DFT results

Os2IrO6 (#136) was studied in r²SCAN, where its ΔHf equals -1.04 eV/atom.
Within HSE06+D3, UO2I2 (Cmmm) is found to have a ΔHf of -2.05 eV/atom.
Within r2SCANh, ordered In0.5Al0.5P (#33) is found to have a ΔHf of -0.58 eV/atom.
Sc3BTe (Pm-3m) was studied in GGA-PBE, where its ΔHf equals -0.58 eV/atom.
Within HSE, Cu6TaNbSe8 (F-43m) is found to have a ΔHf of -0.67 eV/atom.
GaMn2Li2Te5 (#4) was studied in r²SCAN, where its ΔHf equals -0.65 eV/atom.
Within GGA-PBE, KSrBi (F-43m) is found to have a ΔHf of -0.64 eV/atom.
Mn5O4F2 (#115) was studied in r2SCAN+U, where its ΔHf equals -2.17 eV/atom.
As measured, AgCl (Fm-3m) has a formation enthalpy of -127.1 kJ/mol (298 K). rock-salt AgCl (Fm-3m) was studied in HSEsol, where its ΔHf equals -0.58 eV/atom.
orthorhombic LaScO3 (Pnma) was studied in GGA-PBE, where its ΔHf equals -3.51 eV/atom.
AlP3O9 (#155) was studied in r2SCAN+rVV10, where its ΔHf equals -2.57 eV/atom.
ordered In0.5Al0.5Se (#119) was studied in r²SCAN, where its ΔHf equals -0.72 eV/atom.